{"formula": "V2SiO5", "sg": "I41/amd", "case": "Al substituting for Si, 1 in 4", "xc": "DFT-PBEsol", "remark": "doubtful: the moment doesn't fit the electron count, so bands are partly filled on this k-mesh", "density of electronic states g(E) within roughly 0.4 eV on either side of the Fermi level [states/eV per atom]": 0.570, "near-EF spin polarization [%]": 76.62, "total magnetic moment per cell [μ_B]": 13.17, "largest local spin magnetic moment μ_spin [μ_B]": 1.351}
{"formula": "Zr₄CuN₂ (zirconium copper nitride)", "sg": "#11", "case": "neutral vacancy on the Zr sublattice (3-fold site), 28-atom host supercell, chemical potentials taken from the elemental phases", "xc": "DFT-PBEsol", "E_form [eV]": 3.85}
{"formula": "MgLa₂Ni₃Sb₄ (magnesium lanthanum nickel antimonide)", "sg": "#115", "case": "neutral Mg-on-Sb antisite (site 3 of 3), periodic cell with 30 atoms", "xc": "DFT-HSE06", "density of electronic states g(E) within roughly 0.4 eV on either side of the Fermi level [states/eV per atom]": 0.302}
{"formula": "La₂PtPdP₂ (lanthanum platinum palladium phosphide)", "sg": "#187", "case": "neutral H at an interstitial site, periodic cell with 24 atoms", "xc": "SG4", "density of electronic states g(E) within roughly 0.4 eV on either side of the Fermi level [states/eV per atom]": 0.326}
{"formula": "In₃Cd₂ZnP₃Se₃", "sg": "#8", "xc": "DFT-PBEsol", "remark": "doubtful", "static relative permittivity": 14.0}
{"formula": "intermetallic Mg₂Pt₃Al (0 1 0) surface", "sg": "#65", "case": "film 18.5 angstroms in thickness", "xc": "DFT (LDA)", "density of electronic states g(E) within roughly 0.2 eV on either side of the Fermi level [states/eV per atom]": 0.322}
{"formula": "intermetallic Co₃Ga₂Al", "sg": "#123", "xc": "DFT-r2SCAN", "lattice parameter a [Å]": 2.839, "lattice constant c [Å]": 8.498, "crystallographic density Dx [g/cm3]": 8.320, "average nearest-neighbor distance [Å]": 2.455, "shortest interatomic distance [Å]": 2.453}
{"formula": "IrSbTe", "sg": "#198", "xc": "TASK", "CBM effective mass [m0]": 2.04}
{"formula": "ordered Ba₀.₅Sr₀.₅Te", "sg": "#160", "case": "neutral vacancy on the Te sublattice (site 2 of 2), periodic cell with 28 atoms", "xc": "DFT-r2SCAN", "average outward relaxation of the first-neighbor shell around the defect [Å]": 0.084, "largest displacement of a host atom [Å]": 0.094}
{"formula": "TaFeGe", "sg": "P-62m", "xc": "SevenNet-0 (machine-learned potential)", "E_form [eV atom⁻¹]": -0.33}
{"formula": "InCrGaF₆ (indium chromium gallium fluoride)", "sg": "#5", "case": "neutral vacancy on the F sublattice (site 3 of 3), periodic cell with 27 atoms", "xc": "r2SCAN+rVV10", "total magnetic moment per cell [μ_B]": 11, "largest local spin magnetic moment μ_spin [μ_B]": 3.318}
{"formula": "chalcopyrite ZnSnAs2", "sg": "I-42d", "case": "Mo substituting for Sn, 1 in 8", "xc": "r2SCAN+rVV10", "substitutional energy [eV]": 1.69}
{"formula": "HfNi₂Si₂ (hafnium nickel silicide)", "sg": "#139", "case": "Cd-on-Ni substitution, 1 of 10 replaced", "xc": "DFT-PBEsol", "density of electronic states g(E) within roughly 0.4 eV on either side of the Fermi level [states/eV per atom]": 0.465}
{"formula": "ordered Hg₀.₂₅Zn₀.₇₅Te", "sg": "#31", "case": "Bi-on-Te substitution (site 1 of 3), 1 of 16 replaced", "xc": "DFT-r2SCAN", "substitutional energy [eV]": 1.88}
{"formula": "Zr2Zn3", "sg": "P4/mbm", "case": "(100) surface, 12.9 Å film", "xc": "DFT-r2SCAN", "surface energy [J m-2]": 1.88}
{"formula": "KNaPdS₂ (potassium sodium palladium sulfide)", "sg": "#36", "xc": "AK13", "calculated largest energy gap near the Fermi level [eV]": 1.701, "calculated HOMO-LUMO energy gap ΔEHL [eV]": 1.701}